Computed values

DFT (r2SCAN) predicts that CuHf2F11 [C2/c] has an elastic constant C46 of -5.2 GPa. DFT (r2SCAN) gives PrRhZn [Pnma] an elastic constant C44 of 36.9 GPa, an elastic constant C55 of 33.1 GPa and an elastic constant C66 of 45.5 GPa. DFT (r2SCAN) gives Fe3Ni6Ir [P21/m] an E_form of -0.07 eV per atom. DFT (r2SCAN) predicts that Mg3Pd2Al [Fd-3m] has a Mg-site V_zz of -1.76 ×10²¹ V/m², a η of the EFG at Mg of 0.39, an abs(C_Q) for Mg of 8.46 MHz, a max. NQR freq. (Mg) of 2.47 MHz, a Pd-site V_zz of -6.41 ×10²¹ V/m² and a η of the EFG at Pd of 0.00.